crystal; space group; case; functional; remark; result
free-standing 2H-MoS2 monolayer with Fe at the Mo site; -; -; hybrid DFT (HSE06); such sites, shapes and spins missed their lab check; "nearest-neighbour Fe–S distance in charge state +2 2.31 Å; Bader net charge on iron in charge state +2 0.84 e; nearest-neighbour Fe–S distance in charge state +1 2.31 Å; Bader net charge on iron in charge state +1 1.01 e; nearest-neighbour Fe–S distance in charge state 0 2.31 Å; Bader net charge on iron in charge state 0 1.05 e"
tungstenite (tungsten(IV) sulfide); P63/mmc; iron substituting for tungsten; hybrid DFT (HSE06); -; "nearest-neighbour Fe–S distance, charge state -4 2.40 Å; displacement of Fe from the lattice site in charge state -4 0.02 Å"